Computed values

Q: What does HSEsol give for a (110) film of LaY4Au5 (about 10 Å thick, with Ag for the outermost Au)?
A: The electron work function is 3.30 eV.

Task: estimate the WC result for monoclinic Cr<sub>2</sub>Ag<sub>2</sub>SiS<sub>6</sub> (No. 12) (remark: not the ground state; doubtful: the gap is so narrow that the bands may be inverted).
Answer: electron effective mass m* 0.50 m₀

Q: What does r²SCAN give for the Cd<sub>Cu</sub> defect in hexagonal Sn<sub>3</sub>CuAu<sub>4</sub> (No. 187) (1 in 4)?
A: The substitution energy is -1.01 eV.

Q: What does HSE06 give for a hexagonal Fe<sub>3</sub>Zr<sub>2</sub>Si(10-10) slab (No. 194) (12.8 Å film)?
A: The calculated VBM–CBM gap is 0.00 eV.

Task: estimate the r2SCAN+SOC result for the (110) surface of Hf2Zr3N5 (I4/mmm) (9.1 Å film) (remark: doubtful: it includes the strain energy of another functional's geometry).
Answer: γ<sub>surf</sub> 1.66 J/m^2

Q: What does r²SCAN give for a tetragonal Cr<sub>3</sub>V<sub>5</sub>(110) slab (No. 123) (4.1 Å film)?
A: The electron work function is 4.73 eV.

Task: estimate the r2SCAN+SOC result for the V<sub>N</sub> (q = 0) defect (site 1 of 5) in orthorhombic W<sub>2</sub>Ta<sub>3</sub>N<sub>5</sub> (No. 38) (50-atom cell, from the pure elements) (remark: doubtful: it includes the strain energy of another functional's geometry).
Answer: energy of formation 2.33 eV

Task: estimate the optB86b-vdW result for the Bi<sub>Te</sub> defect (site 2 of 2) in orthorhombic Al<sub>2</sub>CaTe<sub>4</sub> (No. 66) (1 in 16) (remark: doubtful: it includes the strain energy of another functional's geometry).
Answer: substitution energy 1.98 eV

Task: estimate the PBEsol result for a trigonal VAgK<sub>2</sub>Cl<sub>6</sub>(10-10) slab (No. 164) (17.8 Å film).
Answer: density of states within about 0.2 eV of the Fermi energy 0.733 states/eV per atom, spin polarisation of the electronic states near the Fermi level 100 % and largest single-site spin moment (m<sub>max</sub>) 1.795 μ_B

Task: estimate the r²SCAN result for the Cu<sub>Ir</sub> defect in A15 IrNb<sub>3</sub> (1 in 8).
Answer: substitution energy 2.30 eV

Q: What does r²SCAN give for the Ge<sub>Al</sub> defect in cubic AlMo<sub>6</sub>Ti (No. 200) (1 in 4)?
A: The substitution energy is 0.40 eV.

Q: What does SOGGA give for the Pd<sub>Nb</sub> defect in A15 SnNb<sub>3</sub> (No. 223) (1 in 24)?
A: The density of states within about 0.4 eV of the Fermi energy is 0.987 states/eV per atom.

Q: What does OFR2 give for D019 InTi<sub>3</sub> (No. 194)?
A: The density of states within about 0.4 eV of the Fermi energy is 1.220 states/eV per atom.

Q: What does r²SCAN give for a (001) surface slab of NiCo<sub>2</sub> (about 10 Å thick ({100} on the underlying cubic axes))?
A: The electron work function is 4.53 eV.

Q: What does HSE06 give for the V<sub>Nb</sub> (q = 0) defect (4-fold site) in tetragonal Nb<sub>5</sub>Ge<sub>2</sub>Sb (No. 140) (32-atom cell)?
A: The density of states within about 0.4 eV of the Fermi energy is 0.393 states/eV per atom.

Task: estimate the PET-MAD-S 1.6 (machine-learned potential) result for tetragonal PtMg<sub>2</sub>SrGe (No. 107).
Answer: elastic modulus C<sub>44</sub> 27.31 GPa, Voigt-Reuss-Hill Poisson ratio ν<sub>VRH</sub> 0.295, longitudinal wave speed c<sub>L</sub> in a polycrystal 4.045 km/s, polycrystalline transverse sound velocity 2.180 km/s and elastic Debye temperature θ<sub>D</sub> 256.7 K